| Formula | Space group | Case | Method | Remark | Result |
|---|---|---|---|---|---|
| FeCoGe4 | I4/mcm | - | r2SCAN+SOC | - | magnetic anisotropy constant 1.15 MJ/m³; magnetic anisotropy energy 0.62 meV per magnetic atom |
| Al24Pt9Sr4 | #2 | - | r²SCAN | - | electrons outside the atoms per formula unit 2.33 |
| AuTi3C | #11 | - | r²SCAN | - | field gradient Vzz (Au) -17.1 ×10²¹ V/m²; field gradient's asymmetry (Au) 0.49; quadrupole coupling size (Au) 227 MHz; highest NQR line (Au) 118 MHz |
| In2AuCuS4 | #42 | 197Au nuclear gamma resonance (NGR) spectrum | r²SCAN | - | quadrupole splitting (Au) -4.92 mm/s; field gradient Vzz (Au) -45.2 ×10²¹ V/m²; field gradient's asymmetry (Au) 0.39 |
| NbBaSbO6 | #163 | tungsten-on-niobium substitution (W_Nb), in the growth that favours it most | r2SCAN with HSE06 band edges | - | formation energy with Fermi level in mid gap -0.48 eV |
| Mn3ZnO10 | #1 | - | r2SCAN+U+rVV10 | - | mean electron mass 6.50 m_e |
| SrSO4 | #14 | at 300 K | r²SCAN | - | lattice thermal conductivity within one 100 nm grain (a) 2.1 W/(m K); lattice thermal conductivity within one 100 nm grain (b) 1.6 W/(m K); lattice thermal conductivity within one 100 nm grain (c) 1.9 W/(m K) |
| ZnNaAs | #129 | conduction electrons | HSE06+SOC | - | Seebeck coefficient at 300 K (doping 1e+18 per cm³) -210 μV/K; Seebeck coefficient at 300 K (doping 1e+19 per cm³) -97 μV/K; Seebeck coefficient at 300 K (doping 1e+20 per cm³) -66 μV/K |
| Ir2MnMo | #123 | - | r²SCAN | - | field gradient Vzz (Ir) 7.35 ×10²¹ V/m²; field gradient's asymmetry (Ir) 0.84; quadrupole coupling size (Ir) 145 MHz; highest NQR line (Ir) 80.6 MHz |
| Lu2(CN2)3 | R-3c | at 300 K | r²SCAN | - | four phonon percent of heat carrying phonons scattering 9; tunnelling percent of conductivity 5 |
| MoAg2I4O14 | #15 | on the r2SCAN structure | G0W0 from PBE | - | calculated least direct gap 4.00 eV |
| K4Fe2O5 | P21/c | - | r²SCAN | - | magnon bandwidth 108 meV; fastest magnon speed 40 km/s |
| CdSn0.633Si0.367P2 | #122 | randomly mixed alloy | HSE | - | calculated gap bowing 0.65 eV |
| Bi2Sr4O9 | #14 | chlorine-on-oxygen substitution (Cl_O), site 4e at 0.46 0.03 0.69, in equilibrium with the phases into which the crystal would decompose | r2SCAN with HSE06 band edges | further charges may be stable | formation energy with Fermi level in mid gap 1.20 eV |
| Ca5Si2Sb | #140 | - | r²SCAN | - | nearest neighbours (Si–Si) 2.51 Å; nearest neighbours (Ca–Si) 3.05 Å; nearest neighbours (Ca–Sb) 3.31 Å |
| MnF4 | #109 | - | r2SCAN+SOC | - | orbital moments (spins along a, Mn) -0.015 μB |
| beta-K2Te2 | - | p-type carriers | r2SCAN+SOC | The undoped crystal's own electrons and holes change the coefficient by 10 μV/K or more up to 10¹⁹ per cm³ at 900 K, and the second set's often at heavier doping and lower temperature too. Those values hang on the gap, and on giving electrons and holes the same relaxation time. r2SCAN usually makes a gap too narrow. HSE06 gives these bands a gap of 1.19 eV | Seebeck coefficient at 600 K (doping 1e+21 per cm³) 67 μV/K |
| SnCeNa2Br8 | #10 | - | r2SCAN+rVV10 | - | electrons per atom (filled shells, Ce 4f) 1.1; band centre from the Fermi level (filled shells, Ce 4f) -0.61 eV |
| Ag3CoF7 | P1 | - | r2SCAN+U | - | mean Bader charge (Ag) 0.98 e; mean Bader charge (Co) 1.96 e; mean Bader charge (F) -0.70 e |
| beryllium (0001)/lithium chloride (001) (rock salt type) | - | - | r2SCAN+rVV10 | - | spacing 3.47 Å |
| α-Al2O3 | R-3c | Cl on O's site next to Hf on Al's site | PBE0 | - | binding energy (positive if they attract) (Cl_O(+1) + Hf_Al(+1) → Cl_O–Hf_Al(+2)) -0.48 eV; binding energy (positive if they attract) (Cl_O(+1) + Hf_Al(0) → Cl_O–Hf_Al(+1)) 0.28 eV |
| rhombohedral AlLaO3 | #167 | magnesium–fluorine defect pair (Mg_Al–F_O) | HSE | a level of F_O–Mg_Al may be missing; shallow levels aren't counted | highest stable charge 2 e; lowest stable charge 0 e |
| TaLaSr2O6 | #14 | - | r²SCAN | - | electron polaron mass 1.9 m_e |
| Bi2Ge3Te6 | R3m | - | r2SCAN+SOC | The undoped crystal's own electrons and holes change the coefficient by 10 μV/K or more up to 10²⁰ per cm³ at 300 K, up to 10²⁰ at 600 K and up to 10²⁰ at 900 K, and the second set's often at heavier doping and lower temperature too. Those values, of which some even have their sign reversed, hang on the overlap, and on giving electrons and holes the same relaxation time. r2SCAN can close a real gap. HSE06 gives these bands no gap | undoped conductivity over relaxation time (c, 300 K) 6.5 ×10¹⁸ per Ω m s; undoped conductivity over relaxation time (c, 600 K) 9.5 ×10¹⁸ per Ω m s; undoped conductivity over relaxation time (c, 900 K) 11 ×10¹⁸ per Ω m s |